DFT results

r²SCAN-D4//ωB97X-D3(BJ) gives gaseous Zn(NEtMe) (name: (ethylmethylamido)zinc) (remark: not checked against measurements; the ion is at best metastable) an adiabatic IE of 7.06 eV.
B2GP-PLYP-D3(BJ)//ωB97X-D3(BJ) predicts that gaseous RuS (name: ruthenium monosulfide) (remark: not checked against measurements; a ground state's spin is unsure) has an adiabatic IE of 8.42 eV.
PBE0-D3(BJ)//ωB97X-D3(BJ) predicts that gaseous IrI3 (name: iridium triiodide) (remark: not checked against measurements; a ground state's spin is unsure) has an adiabatic IE of 7.96 eV and an electron affinity (adiabatic) of 3.57 eV.
ωB97M-V//ωB97X-D3(BJ) gives gaseous WOCl3(OMe2) (name: trichloro(dimethyl ether)oxotungsten) (remark: not checked against measurements) an adiabatic IE of 7.79 eV.
ωB97M-V//ωB97X-D3(BJ) predicts that gaseous ZrCl2(StBu) (name: (tert-butanethiolato)dichlorozirconium) (remark: not checked against measurements) has an adiabatic IE of 6.63 eV.
B2GP-PLYP-D3(BJ)//ωB97X-D3(BJ) gives gaseous CdCl2 (name: cadmium dichloride) (remark: not checked against measurements) an adiabatic IE of 11.30 eV, a vertical electron affinity EA_v of 0.61 eV, an electron affinity (adiabatic) of 1.53 eV and a VDE (anion) of 2.62 eV.
ωB97M-V//ωB97X-D3(BJ) gives gaseous Ta(NMe2)2 (name: bis(dimethylamido)tantalum) (remark: not checked against measurements; a ground state's spin is unsure; spin-contaminated) an adiabatic IE of 5.77 eV.
B2GP-PLYP-D3(BJ)//ωB97X-D3(BJ) gives gaseous PF2Br (name: bromodifluorophosphine) (remark: not checked against measurements) an adiabatic IE of 10.31 eV, an electron affinity (adiabatic) of 0.93 eV and a VDE (anion) of 3.52 eV.